Within r2SCAN, Cu2HfTeSeS (space group No. 12) is found to have a computed least direct gap with spin-orbit coupling of 0.58 eV.